formula; system; method; remark; ΔEB(Hf 4f7/2) relative to the substrate line [eV]
bare amorphous HfO2; "surface Hf atom (bonded to 5 O, and to O of the adsorbate; 1.9 Å below the adsorbate-free surface's top heavy atom) beside reacted EtOH (split into C2H5O (on Hf) and H (on O)), coverage 0.84 per nm²"; PBEsol ΔSCF on r2SCAN+rVV10 geometries; "its lab check passed, but had no case like this; one small patch, and a learned potential made the glass; other products may be lower; less sure for a transition metal in a compound"; -0.19